Task: estimate the r2SCAN ΔSCF on r2SCAN+rVV10 geometries result for a Cl atom (bonded to Cl, and to O and Hf of the surface) of intact adsorbed Cl2 on clean (001) face of HfO2 in the monoclinic phase (adsorption density 0.95 nm⁻²) (remark: not checked against measurements; the surface is metastable, as it has a lower form; partly dissociated, with a bond stretched by over 18%; at best metastable, as a reacted form is lower; a bond of the surface opens).
Answer: initial-state contribution to the Cl 2p3/2 core-level shift relative to Cl bonded to Cl in gas-phase Cl2 1.15 eV

Q: What does r2SCAN ΔSCF on r2SCAN+rVV10 geometries give for a Cl atom (bonded to Ge) of intact adsorbed GeCl4 on clean (010) face of orthorhombic NiSi (Pnma, shortest axis b) (adsorption density 0.89 nm⁻²) (remark: not checked against measurements; the thin slab distorts; the surface is metastable, as it has a lower form; partly dissociated, with a bond stretched by over 18%; at best metastable, as a reacted form is lower)?
A: The Cl 2p3/2 BE shift, initial-state part (adsorbate-free surface WF added, reference: Cl bonded to Ge in gas-phase GeCl4) is -0.77 eV.

Q: What does r2SCAN ΔSCF on r2SCAN+rVV10 geometries give for a Cl atom (bonded to 2 La of the surface; accepting 2 H bonds from O) of reacted HCl (split into Cl (on La) and H (on O)) on hydroxylated h-La2O3(0001) with 10.0 OH nm⁻² (adsorption density 0.83 nm⁻²) (remark: not checked against measurements; one of several forms of this termination; the surface is metastable, as it has a lower form; other products may be lower)?
A: The Cl 2p3/2 BE shift, initial-state part (reference: Cl bonded to H in gas-phase HCl) is -3.09 eV.